Simulation summary

formula, space group, case, theory, remark, result
Y4S3O4, Amm2, at 4.5 GPa, HSE06, -, distance from Y to its farthest first-shell neighbor 2.268 Å; relative volume change -4.029 %
Y5Nb2O12, C2/m, +2% biaxial strain in the (001) plane, r2SCAN, -, distance from Y to its farthest first-shell neighbor 2.438 Å; strain component in the direction normal to (001) -1.606 %
SrYMg4Pt2, Amm2, +1% uniaxial strain along [100], r2SCAN, -, distance from Y to its farthest first-shell neighbor 3.494 Å; strain averaged over the two transverse directions -0.292 %
YNiAl3, Pnma, -, r2SCAN, -, distance from Y to its farthest first-shell neighbor 3.331 Å
Y6As5S, C2/m, +3% biaxial strain in the (001) plane, r2SCAN, -, distance from Y to its farthest first-shell neighbor 2.941 Å; strain component in the direction normal to (001) -2.187 %
Y2NiZn, P2_1/m, +1.6% uniaxial strain along [001], r2SCAN, -, distance from Y to its farthest first-shell neighbor 3.140 Å; strain averaged over the two transverse directions -0.589 %
La2YMn4Sn4, Immm, at 2 GPa, r2SCAN, not the ground state, distance from Y to its farthest first-shell neighbor 3.227 Å; relative volume change -2.936 %
YHfNO2, I2_12_12_1, at 20 GPa, HSE06, -, distance from Y to its farthest first-shell neighbor 2.319 Å; relative volume change -8.251 %